Compound & Symmetry & Case & Theory & Result \\
\hline
orthorhombic MoN2F5 & Immm & - & r²SCAN+U+rVV10 & elastic stiffness C44 1.6 GPa; elastic stiffness C55 9.6 GPa; elastic stiffness C66 6.3 GPa \\
monoclinic KInSn2Br6 & C2/c & Sn-119 Moessbauer spectrometry & r²SCAN+rVV10 & isomer shift at Sn nuclei (CaSnO3 or SnO2 standard) 3.98 mm/s; quadrupole splitting (QS) at the Sn site 0.75 mm/s; EFG V_zz (Sn) -8.47 ×10²¹ V/m²; asymmetry parameter η of the Sn EFG tensor 0.68 \\